Computed values

* TiSi2 (space group Cmcm), P on Si's site, the 4c Si site whose nearest neighbor is Si at 2.51 Å: RPBE (remark: not checked against measurements) defect formation energy relative to the lowest-energy P site at the Ti-rich limit where a native defect becomes spontaneous 0.14 eV, defect formation energy relative to the lowest-energy P site at the Si-rich limit where a native defect becomes spontaneous 0.14 eV, E_f − E_f,min for P sites at mid-range chemical potentials 0.14 eV
* reaction CH3C(O)CHC(CH2)O(a) → CH3C(O)CHCCH2(a) + O(a) on IrSi(011), Si termination, b < a < c axis convention: RPBE//rev-vdW-DF2 intrinsic activation energy of the surface step, from the adsorbed reactant 1.16 eV
* La,Gd-codoped m-Hf0.5Zr0.5O2 (P21/c), 3.12% La and 3.12% Gd per cation site, compensating V_O on 1.56% of O sites, fully relaxed, single Hf15Zr15LaGdO63 SQS: r²SCAN+rVV10 (remark: not checked against measurements) shortest axis of the pseudocubic unit cell 5.131 Å, middle pseudocubic lattice parameter 5.235 Å, longest cell edge in the pseudocubic setting 5.295 Å
* Sc-substituted AlN in the layered hexagonal phase, kept flat, with Sc at 16.7% cation-site occupancy, epitaxial constraint: wurtzite-phase (0001), biaxial strain 0%, single quasirandom configuration, Al40Sc8N48: HSE06 on r²SCAN+rVV10 geometries (remark: not checked against measurements) energy difference from the wurtzite film, E − E_film(wurtzite) 327.2 meV per formula unit
* amorphous TiO2 with 4.1 OH per 100 Å² of surface, (cyclopentadienyl)tris(dimethylamido)hafnium adsorbed, in-plane cell area 1.46 nm²: transition-state theory on rev-vdW-DF2//r²SCAN+rVV10 (remark: not checked against measurements; one patch of a glass that a learned potential made; the adsorbed molecule has a nearly broken bond) Arrhenius activation energy Ea,des for desorption of the intact molecule, T = 250 °C 1.28 eV, log10 k_des (k_des in s⁻¹) for desorption of the intact molecule at 150 °C 6.8, log10 k_des (k_des in s⁻¹) for desorption of the intact molecule at 250 °C 9.7, log10 k_des (k_des in s⁻¹) for desorption of the intact molecule at 350 °C 11.7, log10 k_des (k_des in s⁻¹) for desorption of the intact molecule at 450 °C 13.1
* gaseous RhCp(C2Me2)(CO), name: (2-butyne)(carbonyl)(cyclopentadienyl)rhodium: binary-encounter-Bethe (BEB) theory on Hartree-Fock orbitals with an ωB97M-V threshold (remark: not checked against measurements; Hartree-Fock's electronic state may differ from DFT's) Maxwellian electron-impact ionization rate coefficient at Te = 2 eV 1.3e-15 m³/s, Maxwellian electron-impact ionization rate coefficient at Te = 3 eV 7.6e-15 m³/s, Maxwellian electron-impact ionization rate coefficient at Te = 5 eV 4.1e-14 m³/s, Maxwellian electron-impact ionization rate coefficient at Te = 10 eV 2e-13 m³/s
* reaction Ta((CH3)3CN)(N(CH3)2)2N* → Ta((CH3)3CN)(N(CH3)2)N* + N(CH3)2* on N-terminated ε-TaN(10-11): RPBE//rev-vdW-DF2 (remark: this method puts whole depositions too far uphill) ΔE of reaction with adsorbates at infinite separation -0.71 eV
* gaseous SiFBr2⁺, singlet, cation of: dibromofluorosilyl radical: ωB97X-D3(BJ) ZPE 0.167 eV
* bare Ru(0001) surface, reaction TiCl4 → TiCl3* + Cl*, in-plane cell area 1.01 nm²: RPBE//r²SCAN+rVV10 (remark: r2SCAN+rVV10 missed its lab check on barriers; a higher saddle may lie on the way; other bonds change too) energy barrier with respect to the adsorbed state 0.15 eV, transition-state energy relative to the separated reactants -0.75 eV
* reaction Rh(cod)Cp(g) + 13 (CH3)2NNH2(g) → Rh(s) + 13 CH3NCH2(g) + 13 HCN(g) + 43/2 H2(g), cod: 1,5-cyclooctadiene: optB88-vdW//rev-vdW-DF2 (remark: this method missed its lab check, putting depositions too far uphill) E_elec(products) − E_elec(reactants) 22.06 eV, reaction free energy at 200 °C with each gas at 1 bar -7.78 eV, reaction free energy at 300 °C with each gas at 1 bar -12.68 eV, reaction free energy at 400 °C with each gas at 1 bar -17.66 eV
* O vacancy holding two H in amorphous In-Ga-Zn oxide (In:Ga:Zn = 4:1:1), averaged over sites: HSE06 (relaxed in HSE06) (remark: a learned potential made the glass; not checked against measurements; in r2SCAN it would probably ionise first at some sites; a larger cell would probably lower r2SCAN's barrier at most sites) lowest single-step barrier for H2 formation from two metal-bound H atoms in charge state 0 1.38 eV
* N2 at the OH-terminated 4H-SiC(0001) surface, one OH per topmost Si, molecularly adsorbed at 1.02 per nm²: HSE06-D3//r²SCAN+rVV10 (remark: not checked against measurements; an idealized termination) adsorption energy (negative if bound) -0.11 eV